With r2SCAN, we obtain for Sc₂Ir₃Zn [P-3m1, #164] a G of 78.7 GPa, a tensile modulus of 207 GPa, a Poisson's coefficient ν of 0.32, a volumetric mass density of 13.1 g/cc, a bulk modulus of 190 GPa and a universal anisotropy index A^U of 0.26. Calculations on Nb₂CoSi₂ [Immm, #71] with r2SCAN yield a G of 137 GPa, a tensile modulus of 339 GPa, a Poisson's coefficient ν of 0.24, a volumetric mass density of 7.12 g/cc, a bulk modulus of 215 GPa and a universal anisotropy index A^U of 0.22. Calculations on Y₂Pt₄AgGa₃ [P-4m2, #115] with r2SCAN yield a G of 27.4 GPa, a tensile modulus of 77.0 GPa, a Poisson's coefficient ν of 0.41, a volumetric mass density of 11.4 g/cc, a bulk modulus of 136 GPa and a universal anisotropy index A^U of 1.5. With r2SCAN, we obtain for CoNi₆Sb [P4/mmm, #123] a G of 86.6 GPa, a tensile modulus of 227 GPa, a Poisson's coefficient ν of 0.31, a volumetric mass density of 9.51 g/cc, a bulk modulus of 196 GPa and a universal anisotropy index A^U of 0.32. With r2SCAN, we obtain for Sc₈As₃P₃S [R-3m, #166] a G of 63.1 GPa, a tensile modulus of 154 GPa, a Poisson's coefficient ν of 0.22, a volumetric mass density of 3.88 g/cc, a bulk modulus of 91.7 GPa and a universal anisotropy index A^U of 0.42. Calculations on SrBiMnSbO₆ [Pc, #7] with r2SCAN+U yield a G of 54.5 GPa, a tensile modulus of 141 GPa, a Poisson's coefficient ν of 0.29, a volumetric mass density of 7.08 g/cc, a bulk modulus of 114 GPa and a universal anisotropy index A^U of 0.28. Calculations on K₂LiAlBi₂ [Ibam, #72] with r2SCAN+rVV10 yield a G of 13.4 GPa, a tensile modulus of 33.5 GPa, a Poisson's coefficient ν of 0.25, a volumetric mass density of 4.70 g/cc, a bulk modulus of 22.0 GPa and a universal anisotropy index A^U of 0.48. Calculations on Y₆SiSe₃S₂ [C2/m, #12] with r2SCAN yield a G of 51.2 GPa, a tensile modulus of 127 GPa, a Poisson's coefficient ν of 0.24, a volumetric mass density of 5.12 g/cc, a bulk modulus of 82.6 GPa and a universal anisotropy index A^U of 0.97.